Computed values

formula	symmetry	system	theory	remark	result
reaction Si(CH3)(N(C(CH3)(NCH3))(CH3))* → Me-amd* + SiCH3* on Ru(0001)	-	Me-amd: N,N'-dimethylacetamidinate	harmonic transition-state theory on RPBE//rev-vdW-DF2	-	log10 of the forward rate constant in s⁻¹ at 200 °C 12.7; log10 of the forward rate constant in s⁻¹ at 300 °C 12.8; log10 of the forward rate constant in s⁻¹ at 400 °C 13.0; log10 of the reverse reaction rate per site in s⁻¹ at unit coverages and 300 °C 6.5
Ta substituting for one Al atom at a depth of 2.2 Å in Al/Rh-terminated RhAl(110)	-	-	BEEF-vdW on rescaled rev-vdW-DF2 geometries	the same calculation in rev-vdW-DF2 missed its lab check on pure metals	substitution energy of Ta for Al relative to bulk Ta and bulk Al 1.12 eV; solute segregation energy (zero at the corresponding site 4.3 Å deep, negative where this site is more stable) -0.45 eV
B2 AuCd	-	r2SCAN structure	PBEsol + Boltzmann transport with a constant mean free path	the same calculation in r2SCAN missed its lab check; the lattice has imaginary phonons at 295 K in one or more functionals; the mean Hall coefficient's sign depends on the scattering that is assumed	low-field Hall coefficient R_0 at T = 295 K 0.421 ×10⁻¹⁰ m³/C
H-terminated Si(110)	-	reaction BCl3(g) + H* → BCl2* + HCl(g) (exchange with a surface group; the two bonds swap partners) at a surface Si atom, 1.25 nm² cell	ωB97M-V//r2SCAN+rVV10	not checked against measurements	activation barrier relative to the adsorbed state 2.24 eV; ΔE‡ measured from the infinitely separated reactants 1.91 eV; energy barrier of the reverse surface reaction, from adsorbed products 1.26 eV; overall kinetic barrier for reaction and desorption (largest cumulative climb between any state and a later one) 2.24 eV
zinc-blende indium phosphide	F-43m, No. 216	Cd replacing In (Cd_In), charge -1, no free-carrier scattering, 1e20 defects/cm³	PBEsol (partly with r2SCAN force constants) + T-matrix and Boltzmann transport	the same calculation in r2SCAN missed its lab check on dopants that give free carriers; the defect's scattering is probably a little low	⟨τ_ph-def⁻¹⟩ at 0.5 THz 0.0076 ns⁻¹; ⟨τ_ph-def⁻¹⟩ at 1 THz 0.22 ns⁻¹; ⟨τ_ph-def⁻¹⟩ at 1.5 THz 6.1 ns⁻¹; ⟨τ_ph-def⁻¹⟩ at 2 THz 17 ns⁻¹; ⟨τ_ph-def⁻¹⟩ at 3 THz 1.0 ns⁻¹
(101) face of alpha-cristobalite SiO2 carrying 4.9 hydroxyls per square nanometre as single silanols	-	O atom (in C7H9O2Si; bonded to H and Si; accepting an H bond from O, donating an H bond to O) of the adsorbed product of the step O-SiPh(OMe)2* + H2O → O-SiPh(OH)(OMe)* + MeOH (earlier: SiPh(OMe)3 binds at O-H and loses OMe as MeOH), coverage 0.61 per nm²	HSE06 ΔSCF on r2SCAN+rVV10 geometries	not checked against measurements; the product may have lower forms	O 1s core-level shift with respect to O bound to 2 H atoms in gaseous H2O -1.54 eV
the gas-phase reaction SeH(vinyl) → Se + C2H4	-	-	PBE0-D3(BJ)	not checked against measurements; the products need a change of spin	one-step activation enthalpy at 298 K 170.4 kJ mol⁻¹; entropy of activation at 298 K and 1 bar (one step) 2 J/(mol K)
amorphous HfO2 with 6.7 OH per nm²	-	reaction toluidine → toluidine* (which only swaps a proton with the surface; toluidine = p-toluidine), 1.19 nm² cell	rev-vdW-DF2//r2SCAN+rVV10	r2SCAN+rVV10 missed its lab check on barriers; one patch of a glass that a learned potential made; the step only swaps a proton, and leaves the molecule whole	activation energy from the adsorbed state 1.18 eV; transition-state level, with the zero of energy at the separated reactants -0.12 eV